crystal & system & theory & remark & TS energy shift, covered minus clean surface, gas-referenced [eV] \\
\hline
reaction Ru(cymene)(chd)* → Ru(cyclo[C(C(CH3)2)CHCHC(CH3)CHCH])(chd)* + H* on Ru(0001) precovered with 7.5 O per nm² & 1.59 nm² cell, chd: 1,3-cyclohexadiene, cymene: p-cymene & r2SCAN+rVV10//rev-vdW-DF2 & the same calculation in rev-vdW-DF2 missed its lab check on clean surfaces' barriers; it binds differently on the clean surface & 1.33 \\